Simulation summary

When Au5In2Sb2 (P-3m1) is calculated with r²SCAN, the lattice parameter a is 4.053 Å, the lattice constant c is 14.33 Å, the crystal density is 11.88 g cm⁻³, the mean nearest-neighbor separation is 2.821 Å and the minimum distance between any two atoms is 2.780 Å.

We ran PBEsol on orthorhombic intermetallic PdSn5 (Fmmm, orthorhombic) and found that its lattice parameter a is 9.358 Å, its cell length b is 9.401 Å and its lattice constant c is 13.47 Å.

We ran r²SCAN on Cd substituting for Ga in Ti2GaN (P63/mmc) (1 in 8) and found that its lattice parameter a is 3.006 Å, its lattice constant c is 13.36 Å, its average bond length at the dopant site (12 nearest neighbors) is 2.923 Å and its relative variation of the volume per atom is 1.310 %.

When Sc4PS4 (I4/m) is calculated with r²SCAN, the lattice parameter a is 8.273 Å, the lattice constant c is 5.224 Å, the crystal density is 3.149 g cm⁻³, the mean nearest-neighbor separation is 2.555 Å and the minimum distance between any two atoms is 2.534 Å.

When Bi incorporated on the Te sublattice (Bi_Te) in cubic lithium copper titanium telluride LiCu3TiTe4 (P-43m, cubic) (1 out of 16) is calculated with r²SCAN, the lattice parameter a is 6.094 Å, the average bond length at the dopant site (5 nearest neighbors) is 2.690 Å and the relative variation of the volume per atom is 0.355 %.

When CuGaSn2O6 (R3) is calculated with r²SCAN, the lattice parameter a is 5.322 Å, the lattice constant c is 13.89 Å, the crystal density is 6.823 g cm⁻³, the mean nearest-neighbor separation is 2.012 Å and the Sn–neighbour distance averaged over the 6 closest atoms is 2.092 Å.

When orthorhombic Al3Au2IrZrHf2 (Amm2, orthorhombic) is calculated with r²SCAN, the lattice parameter a is 4.106 Å, the cell length b is 11.69 Å and the lattice constant c is 6.706 Å.

We ran r²SCAN on Ca2PtAu (Amm2) and found that its lattice parameter a is 4.476 Å, its cell length b is 3.964 Å and its lattice constant c is 10.77 Å.